DFT results

Task: estimate the PET-MAD-S 1.6 (machine-learned potential) result for Hf2Zr2SiC2 (space group Cmcm).
Answer: compression modulus 157 GPa

Task: estimate the r2SCAN meta-GGA result for LaNi4Ga6 (space group P-6m2).
Answer: compression modulus 125 GPa

Q: What does r2SCAN meta-GGA give for Hf4PdPtNi2Si4 (space group Pm)?
A: The compression modulus is 164 GPa.

Task: estimate the DFT (PBEsol) result for BaCdOS (space group P63mc).
Answer: compression modulus 57 GPa